First-principles data

Ta2W4GaB7 (space group C2) was studied in r2SCAN (remark: doubtful: the cell and its end members may not have kept one structure), where its energy of mixing from TaW2B4 and TaW2Ga4 in the Immm structure equals 197.6 meV/atom.